DFT results

| Compound | System | Method | Remark | Result |
|---|---|---|---|---|
| chlorine-covered silicon (001)-2×1 surface containing rebonded SB steps | reaction SiH4(g) + Cl* → SiH3* + HCl(g) (exchange with a surface group; the two bonds swap partners) at a surface Si atom that is rebonded to a step, 4.73 nm² cell | transition-state theory on HSE06-D3(BJ)//r²SCAN+rVV10 | not checked against measurements | common logarithm of the barrier-crossing frequency per free site, in s⁻¹, from the gas at 1 Torr and 400 °C -8.0; common logarithm of the barrier-crossing frequency per free site, in s⁻¹, from the gas at 1 Torr and 600 °C -5.3; common logarithm of the barrier-crossing frequency per free site, in s⁻¹, from the gas at 1 Torr and 800 °C -3.6; common logarithm of the barrier-crossing frequency per free site, in s⁻¹, from the gas at 1 Torr and 1000 °C -2.3; lg(k/s⁻¹), adsorbed state → TS, at 400 °C -0.8; lg(k/s⁻¹), adsorbed state → TS, at 600 °C 2.2 |
| α-cristobalite SiO2(101) with 4.9 single Si-OH groups per nm² | reaction O-Mo(NMe2)3* + H2O → O-Mo(NMe2)2(OH)* + HNMe2 (co-reactant's ligand exchange; following O-H* + Mo(NMe2)4 → O-Mo(NMe2)3* + HNMe2; the grafted Mo is bonded to one O of the surface), 1.63 nm² cell | transition-state theory on ωB97M-V//r²SCAN+rVV10 | r2SCAN+rVV10 missed its lab check on barriers; a lower path may exist; the products lie above the transition state | common logarithm of the barrier-crossing frequency per free site, in s⁻¹, from the gas at 1 Torr and 200 °C 4.3; common logarithm of the barrier-crossing frequency per free site, in s⁻¹, from the gas at 1 Torr and 300 °C 3.7; common logarithm of the barrier-crossing frequency per free site, in s⁻¹, from the gas at 1 Torr and 400 °C 3.3; lg(k/s⁻¹), adsorbed state → TS, at 100 °C 9.2; lg(k/s⁻¹), adsorbed state → TS, at 200 °C 9.7; lg(k/s⁻¹), adsorbed state → TS, at 300 °C 10.1 |
| Si0.5Ge0.5(100)-(2×1), with one H on each dimer atom | etch step (*Ge)2(*SiH)GeH + HCl(g) → (*Ge)2(*SiH)GeCl + H2(g) (HCl replacing H), 1.22 nm² cell | transition-state theory on r²SCAN+rVV10 | this method missed its lab check on barriers; one random arrangement of the alloy | log10 of the gas-surface reaction rate per open site in s⁻¹ at 1 Torr and 25 °C, gas phase as the initial state -12.9; log10 of the gas-surface reaction rate per open site in s⁻¹ at 1 Torr and 250 °C, gas phase as the initial state -5.8; log10 of the gas-surface reaction rate per open site in s⁻¹ at 1 Torr and 600 °C, gas phase as the initial state -1.9; log10 of the rate coefficient in s⁻¹ for crossing the activation barrier from the adsorbed state, 25 °C -6.6; log10 of the rate coefficient in s⁻¹ for crossing the activation barrier from the adsorbed state, 250 °C 1.6 |